Calculated properties

Formula	Symmetry	System	Theory	Remark	Result
the reaction ScCp2* + AlH(CH3)2Cl* → ScHCp2* + Al(CH3)2Cl* on Al/Sc-terminated Al3Sc(111)	-	-	RPBE//rev-vdW-DF2	this method puts whole depositions too far uphill	reaction energy (each species adsorbed separately) -0.15 eV
unimolecular decomposition of the free MoClBr2 cation to Br + MoClBr⁺	-	-	ωB97M-V//ωB97X-D3(BJ)	not checked against measurements	dissociation energy at 0 K 2.91 eV
zinc-blende gallium phosphide	#216	point defect F(P)	HSE06	a further charge may be stable	highest stable charge 2 e; lowest stable charge 0.00 e
clean Cu(111)	-	tetrakis(dimethylamido)hafnium adsorbed on a full inhibitor layer of 3-hexyne (bound by hexyne → C6H9* + ½ H2; 2.7 per nm²), less one molecule per cell,, 1.48 nm² periodic slab model	transition-state theory on optB88-vdW//r2SCAN+rVV10	not checked against measurements; with estimated vibrations	Arrhenius activation energy of molecular desorption (250 °C) 0.97 eV; log10 of the rate constant of molecular desorption in s⁻¹ (150 °C) 7.6; log10 of the rate constant of molecular desorption in s⁻¹ (250 °C) 9.8; log10 of the rate constant of molecular desorption in s⁻¹ (350 °C) 11.3